PET-MAD-S 1.6 (machine-learned potential) predicts that Pb5SnSe6 (P-3m1) has an atomic volume of 29.3 Å³/atom.
PET-OMat-S (machine-learned potential) predicts that CaMnCr4Se8 (F-43m) (-1% uniaxial strain along [111]) has an atomic volume of 23.1 Å³/atom.
r2SCAN+D4 gives AgSiP (R3m) an atomic volume of 20.3 Å³/atom.
MACE-MPA-0 (machine-learned potential) predicts that Zr3ScAg4 (I4mm) has an atomic volume of 20.1 Å³/atom.